Simulation summary

Task: estimate the PBEsol result for a neutral V$_{\mathrm{Au}}$ center in NiAuCu$_2$Zn$_4$ (space group No. 166) (32-atom cell, from the pure elements).
Answer: formation energy E$_f$ 0.76 eV

Q: What does vdW-DF give for a neutral V$_{\mathrm{Se}}$ center (site 8 of 10) in Ta$_2$Nb$_2$MoSe$_{10}$ (space group No. 160) (45-atom cell, from the pure elements) (remark: doubtful: it includes the strain energy of another functional's geometry)?
A: The formation energy E$_f$ is 2.26 eV.

Q: What does MACE-MPA-0 (machine-learned potential) give for a neutral Ag$_{\mathrm{i}}$ center in Ca$_5$Ag$_3$ (space group No. 69) (32-atom cell, Ag-rich)?
A: The formation energy E$_f$ is 0.38 eV.

Q: What does PBEsol give for a neutral Sb$_{\mathrm{Ga}}$ center (site 4 of 6) in Ga$_6$P$_4$AsSb (space group No. 6) (24-atom cell, from the pure elements)?
A: The formation energy E$_f$ is 2.25 eV.

Task: estimate the MACE-MPA-0 (machine-learned potential) result for a neutral V$_{\mathrm{Cu}}$ center (11-fold site) in Cu$_2$Te (space group No. 63) (36-atom cell, Te-rich) (remark: doubtful: it includes the strain energy of another functional's geometry).
Answer: formation energy E$_f$ 0.50 eV

Task: estimate the BEEF-vdW result for a neutral V$_{\mathrm{Zr}}$ center (14-fold site) in Zr$_3$ZnN (space group No. 63) (30-atom cell, from the pure elements) (remark: doubtful: it includes the strain energy of another functional's geometry).
Answer: formation energy E$_f$ 3.34 eV

Task: estimate the SOGGA result for a neutral V$_{\mathrm{Pd}}$ center (site 2 of 2) in Sc$_5$Pd$_4$Zn (space group No. 123) (40-atom cell, from the pure elements) (remark: doubtful: it includes the strain energy of another functional's geometry).
Answer: formation energy E$_f$ 2.43 eV

Task: estimate the HSE06 result for a neutral V$_{\mathrm{Ti}}$ center (site 1 of 3) in Ti$_5$Al$_2$N$_3$ (space group No. 166) (40-atom cell, from the pure elements) (remark: doubtful: it includes the strain energy of another functional's geometry).
Answer: formation energy E$_f$ 3.48 eV

Task: estimate the PBEsol result for a neutral V$_{\mathrm{N}}$ center (next to 1 Hf and 5 Ti) in ordered Hf$_{0.5}$Ti$_{2.5}$N$_2$ (space group No. 2) (30-atom cell, from the pure elements).
Answer: formation energy E$_f$ 4.34 eV

Q: What does SevenNet-l3i5 (machine-learned potential) give for a neutral V$_{\mathrm{Sb}}$ center (site 1 of 2) in B$_2$PSb (space group No. 160) (32-atom cell, from the pure elements)?
A: The formation energy E$_f$ is 3.06 eV.

Q: What does r²SCAN+rVV10 give for a neutral In$_{\mathrm{Sb}}$ center (site 5 of 8) in InGa$_6$AlSb$_8$ (space group No. 1) (32-atom cell, from the pure elements) (remark: doubtful: it includes the strain energy of another functional's geometry)?
A: The formation energy E$_f$ is 1.38 eV.

Task: estimate the PBEsol result for a neutral Va$_{\mathrm{Hf}}$ center (site 2 of 2) in VHf$_2$NbO$_8$ (space group No. 35) (24-atom cell, from the pure elements) (remark: doubtful).
Answer: formation energy E$_f$ 7.09 eV

Task: estimate the HSE06+D3(BJ) result for a neutral Sb-on-Te antisite (site 5 of 5) in Bi2Sb2STe5 (space group Cm) (30-atom cell, from the pure elements) (remark: doubtful: it includes the strain energy of another functional's geometry).
Answer: formation energy E$_f$ 0.91 eV

Q: What does LDA give for a neutral N$_{\mathrm{i}}$ center in Sr$_3$Ta$_4$O$_{12}$ (space group No. 204) (38-atom cell, from the pure elements) (remark: doubtful: it includes the strain energy of another functional's geometry)?
A: The formation energy E$_f$ is 1.33 eV.

Task: estimate the PBEsol result for neutral In_P (site 5 of 6) in InGaAl4P6 (space group P3m1) (36-atom host supercell, chemical potentials taken from the elemental phases).
Answer: formation energy E$_f$ 4.10 eV

Task: estimate the PET-MAD-S 1.6 (machine-learned potential) result for a neutral V$_{\mathrm{Ba}}$ center (site 1 of 3) in Ba$_2$Rh (space group No. 164) (36-atom cell, Ba-rich).
Answer: formation energy E$_f$ 2.40 eV